Within DFT-r2SCAN, La incorporated on the Hf sublattice (La(Hf)) in hafnium diboride [No. 191] (remark: not checked against measurements; may not be converged with the cell's size) is found to have a solution energy of La relative to bulk La and bulk Hf of 4.80 eV.

Cr incorporated on the Si sublattice (Cr(Si)) in iridium monosilicide [No. 62] (Δμi ≤ 0 and vacancy E_f ≥ 0 as the only bounds on the rich limits, no limits from other compounds) was studied in DFT-r2SCAN (remark: not checked against measurements), where its dissolution energy of Cr from bulk Cr (Ir-rich) equals 0.94 eV and its dissolution energy of Cr from bulk Cr (Si-rich) equals 2.41 eV.

Within PBEsol on rescaled r2SCAN geometries, O at an interstitial site (O(i)) in niobium disilicide [No. 180] (lowest-energy site, O coordinated by 2 Si, O from H2O with H2 released) (remark: not checked against measurements) is found to have a solution energy E_sol excluding zero-point energy of 2.28 eV and a ZPE-corrected solution energy (ZPE from r2SCAN) of 2.07 eV.

Within DFT-r2SCAN, Bi on N's site in TaN [P-62m] (rich limits set by the pure elements or spontaneous vacancies, ignoring other compounds) (remark: not checked against measurements; may not be converged with the cell's size) is found to have a dissolution energy of Bi from bulk Bi (Ta-rich) of 10.66 eV and a dissolution energy of Bi from bulk Bi (N-rich) of 13.36 eV.